Calculated properties

reaction CHNH* → CH* + NH* on Ni-terminated δ-Ni₂Si(100) (axes b < a < c) by RPBE//rev-vdW-DF2 -> ETS − EIS, with the adsorbed reactant as initial state 1.61 eV
splitting of SiCl₂N(CH₃)₂* into N(CH₃)₂* and SiCl₂* on the NiSi₂(111) surface with silicon as the outermost layer by r2SCAN+rVV10//rev-vdW-DF2 (remark: the same calculation in rev-vdW-DF2 missed its lab check) -> ETS − EIS, with the adsorbed reactant as initial state 0.51 eV
Mo(CH₃)Cl₂* → Mo(CH₃)Cl* + Cl* on Mo(110) by rev-vdW-DF2 (remark: this method missed its lab check) -> ETS − EIS, with the adsorbed reactant as initial state 0.12 eV
reaction SiH2OCH(CH2N(CH3)2)(CH3)* → dmap* + SiH2* on Ni/Si-terminated NiSi(010) (axes b < a < c), dmap: 1-dimethylamino-2-propoxide by optB88-vdW//rev-vdW-DF2 (remark: the same calculation in rev-vdW-DF2 missed its lab check) -> ETS − EIS, with the adsorbed reactant as initial state 0.04 eV
splitting of CCHCO* into co-products CHC* and CO* on the (0001) face of ruthenium by RPBE//rev-vdW-DF2 -> ETS − EIS, with the adsorbed reactant as initial state 0.89 eV
ring cleavage of surface-bound cyclo[CCH(O)CH₂CH₂CCHCHCH] to give the open-chain species CCHCHCHCCH₂CH₂CHO* on Rh(111) by r2SCAN+rVV10//rev-vdW-DF2 (remark: the same calculation in rev-vdW-DF2 missed its lab check; the slab's lower magnetic state isn't used) -> ETS − EIS, with the adsorbed reactant as initial state 0.76 eV
H-elimination step cyclo[CCHCHCHCH]* → cyclo[CCCHCHCH]* + H* on a RhAl(110) slab with Al/Rh termination by RPBE//rev-vdW-DF2 -> ETS − EIS, with the adsorbed reactant as initial state 0.49 eV
reaction Ti(CH3CH(CH3)O)3* → Ti(CH3CH(CH3)O)2* + CH3CH(CH3)O* on Si-terminated C49-TiSi2(021) (axes a < c < b) by r2SCAN+rVV10//rev-vdW-DF2 (remark: the same calculation in rev-vdW-DF2 missed its lab check) -> ETS − EIS, with the adsorbed reactant as initial state 0.49 eV
reaction Al(CH3CH(CH2)CH3)2(iPr-amd)* → Al(CH3CH(CH2)CH3)2* + iPr-amd* on Al-terminated θ-CuAl2(001), iPr-amd: N,N'-diisopropylacetamidinate by r2SCAN+rVV10//rev-vdW-DF2 (remark: the same calculation in rev-vdW-DF2 missed its lab check) -> ETS − EIS, with the adsorbed reactant as initial state 0.48 eV, apparent activation energy relative to the gas-phase reactant -0.62 eV
the reaction HCN* → CN* + H* on Mo/Si-terminated tetragonal MoSi2(110) by optB88-vdW//rev-vdW-DF2 (remark: the same calculation in rev-vdW-DF2 missed its lab check; a much lower path may exist) -> ETS − EIS, with the adsorbed reactant as initial state 1.58 eV, apparent activation energy relative to the gas-phase reactant -0.57 eV
CH₃CH₂CH₂CH₂* → CH₃CH₂CHCH₂* + H* on Ir(111) by RPBE//rev-vdW-DF2 -> ETS − EIS, with the adsorbed reactant as initial state 0.58 eV
splitting of chemisorbed SiH₂Br₂ into adsorbed SiH₂Br and a bromine adatom on Si-terminated Mo₃Si(110) by rev-vdW-DF2 (remark: this method missed its lab check; it probably has a faster way to split) -> ETS − EIS, with the adsorbed reactant as initial state 0.23 eV, apparent activation energy relative to the gas-phase reactant -1.45 eV